Calculated properties

Q: What does PBEsol give for Al substituting for Hg in KHgC2N2I in Cmcm (1 in 6)?
A: The substitution energy is -0.1 eV.

Task: estimate the BEEF-vdW result for Hf-site Ti (TiHf) in ZnCuRhHf in F-43m (1 in 8) (remark: doubtful: it includes the strain energy of another functional's geometry).
Answer: substitution energy 0.2 eV